Calculated properties

compound & symmetry & theory & alloy formation enthalpy from the I4/mmm parent compounds Sr₂NiH₄ and Ba₂NiH₄ [meV/atom] \\
\hline
BaSrNiH₄ & Cmcm & DFT (r2SCAN) & 7.718 \\